First-principles data

Ti2SeS3, isolated sheet by r2SCAN (remark: doubtful: it includes the strain energy of another functional's geometry) => ΔE_mix vs. isostructural 2D TiS2 and 2D TiSe2 -1.726 meV/atom